DFT results

| Formula | Symmetry | Case | Method | Remark | Result |
|---|---|---|---|---|---|
| LiBa2AlS4 | P21/m, no. 11 | electrons | r2SCAN+SOC | - | Seebeck coefficient at 900 K and a carrier concentration of 1e+18 cm⁻³ -557 μV/K; Seebeck coefficient at 900 K and a carrier concentration of 1e+19 cm⁻³ -360 μV/K; Seebeck coefficient at 900 K and a carrier concentration of 1e+20 cm⁻³ -175 μV/K |
| Ba2TiSe3S | Immm, no. 71 | holes | HSE06+SOC | - | Seebeck coefficient at 900 K and a carrier concentration of 1e+18 cm⁻³ -110 μV/K; Seebeck coefficient at 900 K and a carrier concentration of 1e+19 cm⁻³ -4 μV/K; Seebeck coefficient at 900 K and a carrier concentration of 1e+20 cm⁻³ 282 μV/K; Seebeck coefficient at 900 K and a carrier concentration of 1e+21 cm⁻³ 143 μV/K |
| NaLa(SO4)2 | P-1, no. 2 | holes | HSE06+SOC | The holes are so heavy that they may hop rather than move in bands, which the calculation assumes | Seebeck coefficient at 900 K and a carrier concentration of 1e+18 cm⁻³ 798 μV/K; Seebeck coefficient at 900 K and a carrier concentration of 1e+19 cm⁻³ 600 μV/K; Seebeck coefficient at 900 K and a carrier concentration of 1e+20 cm⁻³ 401 μV/K; Seebeck coefficient at 900 K and a carrier concentration of 1e+21 cm⁻³ 201 μV/K |
| Ta2PtSe7 | C2/m, no. 12 | holes | r2SCAN+SOC | The undoped crystal's own electrons and holes change the coefficient by 10 μV/K or more up to 10²⁰ per cm³ at 300 K, up to 10²¹ at 600 K and up to 10²¹ at 900 K, and the second set's often at heavier doping and lower temperature too. Those values, of which some even have their sign reversed, hang on the overlap, and on giving electrons and holes the same relaxation time. r2SCAN can close a real gap. HSE06 gives these bands no gap | Seebeck coefficient at 900 K and a carrier concentration of 1e+18 cm⁻³ -11 μV/K; Seebeck coefficient at 900 K and a carrier concentration of 1e+19 cm⁻³ -11 μV/K; Seebeck coefficient at 900 K and a carrier concentration of 1e+20 cm⁻³ -7 μV/K; Seebeck coefficient at 900 K and a carrier concentration of 1e+21 cm⁻³ 44 μV/K |